Simulation summary

DFT-PBEsol predicts that polar orthorhombic ZrO2 containing Ce on 6.25% of the cation sites in a planar arrangement, adjacent cation planes normal to the b axis being filled in turn (stress-free Zr30Ce2O64 supercell, uniform polarization switching with interchange of the polar and nonpolar layers) (remark: the same calculation in r2SCAN+rVV10 missed its lab check; real films switch at far lower fields) has an intrinsic coercive field for forward switching, from the steepest slope of the energy path of 9.2 MV/cm and an intrinsic switching field from the maximum slope of the energy path, backward of 9.3 MV/cm. r2SCAN+SOC + a Boltzmann size-effect model gives strontium nickel germanide (SrNi3Ge2) in P6_3/mmc, No. 194 (grain-boundary-free, perfectly rough surfaces (p = 0), orientationally averaged) (remark: not checked against measurements; its bulk resistivity comes from a calculation that missed its lab check) a ρ(295 K) of a square wire, w = h = 5 nm of 218 μΩ-cm, a ρ(295 K) of a square wire, w = h = 10 nm of 145 μΩ-cm, a ρ(295 K) of a square wire, w = h = 20 nm of 107 μΩ-cm and a ρ(295 K) of a square wire, w = h = 50 nm of 84.9 μΩ-cm. ωB97X-D3(BJ) gives the pre-reaction complex of the gas-phase protolysis AlF3 + HCOOH → Al(HCOO)F2 + HF (in the singlet electronic state) an Al-F bond length (bond that breaks during the reaction) of 1.71 Å, an aluminum-fluorine bond order from Mayer analysis for the bond that the reaction breaks of 0.86, a H-O bond length (bond that breaks during the reaction) of 1.01 Å, a hydrogen-oxygen bond order from Mayer analysis for the bond that the reaction breaks of 0.84, an Al–O distance (bond formed in the reaction) of 1.88 Å and an Al-O Mayer bond order (bond formed by the reaction) of 0.61. r2SCAN+rVV10 gives magnesium- and tantalum-codoped wurtzite AlN, with 16.7% and 8.33% of cation sites occupied, respectively ((0001)-oriented film at 0% biaxial strain, single Al36Mg8Ta4N48 special quasirandom structure) (remark: this method missed its lab check) an ε_∞ perpendicular to c of 4.57 and a high-frequency relative permittivity ε_∞ along c of 4.82.